| compound | space group | system | theory | remark | theoretical band gap [eV] | experiment |
|---|---|---|---|---|---|---|
| Ta2Nb2V2C5N | Pm, No. 6 | -1% isotropic strain within the (001) plane | DFT-PBEsol | - | 0.00 | - |
| Hf2Zr2Ti3N7 | R3m, No. 160 | +0.75% isotropic strain within the (0001) plane | r²SCAN+rVV10 | - | 0.00 | - |
| SnGeO2 | Cm, No. 8 | - | rev-vdW-DF2 | - | 1.52 | - |
| NaSbO3 | Cmcm | - | DFT (r2SCAN) | doubtful | 1.61 | NaSbO3 (ilmenite, R-3): band gap = 3.6 eV |